Calculated properties

When the gas-phase dissociative ionization e⁻ + Mg(NEtMe)(OH) → Mg(NEtMe)⁺ (rearranged) + OH + 2 e⁻ is calculated with r2SCAN-D4//ωB97X-D3(BJ) (remark: not checked against measurements), the thermochemical threshold at 0 K is 11.18 eV.
When interstitial Li in CuAu-ordered GaAlAs2 in P-4m2 (an ordered alloy) is calculated with DD-RSH-CAM (remark: a lower state may be missing; this method missed its lab check), the maximum stable charge state, q_max is 1 e and the lower end of the stable charge-state range is 0.00 e.
When a Na interstitial in BN (boron nitride) in #216 (charge +1, no free-carrier scattering, 1e20 defects/cm³, 300 K, relaxation-time approximation) is calculated with PBEsol (partly with r2SCAN force constants) + T-matrix and Boltzmann transport (remark: the same calculation in r2SCAN missed its lab check on dopants that give free carriers; the defect's scattering is probably a little low), the phonon frequency at 50% cumulative lattice thermal conductivity is 5.2 THz and the phonon mean free path at 50% cumulative thermal conductivity is 780 nm.
When the reaction Si-O + NH3 → Si-NH2 + H-O of one molecule with one Si-O bond in Si22C22O33H66 model of organosilicate glass (SiCOH) with a methyl-to-silicon ratio of 1 (at one 1.65 Å bond picked for a low transition state and for a low product, with the attacked Si bonded to 3 O and 1 C, and the leaving O to 2 Si at an angle of 128° to the bond) is calculated with r2SCAN+rVV10 (remark: barely checked against measurements; the glass is a bond-switching model; probably about 0.2 eV too low, to judge by coupled cluster on molecules), the ΔE‡ (relative to the separated gas molecule and glass) is 0.93 eV and the E_act with respect to the molecule's most favorable state next to the bond is 1.20 eV.